Calculated properties

- non-crystalline SiO2 with 4.1 surface OH groups per square nanometer, reaction O-H* + Ta(NMe2)5 → O-Ta(NMe2)4* + HNMe2 (Ta(NMe2)5 = pentakis(dimethylamido)tantalum) at a full inhibitor layer of bis(dimethylamino)dimethylsilane (bound by SiMe2(NMe2)2 + H* → SiC4H12N* + C2H7N; 2.1 per nm²), supercell area of 1.45 nm²: HSE06-D3(BJ)//r²SCAN+rVV10 (remark: not checked against measurements; an unconfirmed saddle; one patch of a glass that a learned potential made; the slab has a lower form) transition-state energy (relative to the separated reactants) 0.49 eV, activation barrier (from the adsorbed state) 1.37 eV, shift of the transition-state energy by the inhibitor (inhibited less uninhibited surface, each at its best site) 1.73 eV
- amorphous Si3N4 with 4.3×10¹⁴ cm⁻² NH2 and 4.3×10¹⁴ cm⁻² NH, reaction [C4H10O3Si]H* + HfCp(NMe2)3 → [C4H10O3Si]Hf(C5H5)(NMe2)2* + HNMe2 (HfCp(NMe2)3 = (cyclopentadienyl)tris(dimethylamido)hafnium) at a full inhibitor layer of butyltrihydroxysilane (bound by Si(nBu)(OH)3 + NH2* → SiC4H11O3* + NH3; 3.4 per nm²), supercell area of 1.16 nm²: r²SCAN+rVV10 (remark: not checked against measurements; an unconfirmed saddle; its edge-sharing tetrahedra may be unusually reactive; one patch of a glass that a learned potential made; the slab has a lower form) transition-state energy (relative to the separated reactants) -0.13 eV, activation barrier (from the adsorbed state) 0.60 eV
- bare Ru(0001), reaction [C6H6N]* + Ru(PhEt)(Et-chd) → [C6H6N]Ru(PhEt)* + Et-chd (Ru(PhEt)(Et-chd) = (1-ethyl-1,4-cyclohexadiene)(ethylbenzene)ruthenium) at a full inhibitor layer of aniline (bound by aniline → C6H6N* + ½ H2; 1.9 per nm²), less one molecule per cell,, 1.57 nm² cell: r²SCAN+rVV10 (remark: not checked against measurements; from a constrained structure, not a true saddle) transition-state energy (relative to the separated reactants) 0.49 eV, activation barrier (from the adsorbed state) 3.53 eV
- clean (100)-oriented TiN surface, reaction [C4H9S]* + RuO4 → [C4H9S]ORuO3* at a full inhibitor layer of butanethiol (bound by BuSH → C4H9S* + ½ H2; 5.6 per nm²), supercell area of 1.78 nm²: r²SCAN+rVV10 (remark: not checked against measurements; the reference layer relaxed to a lower form; the top may be a constrained point on the way into the layer) transition-state energy (relative to the separated reactants) 0.54 eV
- W (110), bare, reaction WCl5 → WCl4* + Cl* at a full inhibitor layer of bis(dimethylamino)dimethylsilane (bound by SiMe2(NMe2)2 → SiC4H12N* + C2H6N*; 1.3 per nm²), less one molecule per cell,, supercell area of 1.48 nm²: rev-vdW-DF2//r²SCAN+rVV10 (remark: not checked against measurements; from a constrained structure, not a true saddle) transition-state energy (relative to the separated reactants) -5.93 eV
- non-crystalline Al2O3 with 7.2 surface OH groups per square nanometer, reaction HexSH → C6H13S* + H* (by S-H scission; HexSH = hexanethiol), supercell area of 1.11 nm²: HSE06-D3(BJ)//r²SCAN+rVV10 (remark: r2SCAN+rVV10 missed its lab check on barriers; one patch of a glass that a learned potential made; the slab has a lower form) transition-state energy (relative to the separated reactants) -0.46 eV